Compound & Symmetry & Case & Functional & E_vac − E_F [eV] \\
\hline
Ba12V4O19(110) slab & C2/m & O termination above 2 O & DFT-r2SCAN & 2.1 \\